Tl2CuCo3F12 (space group P1) was studied in HSE06 hybrid DFT, where its calculated band gap equals 1.85 eV.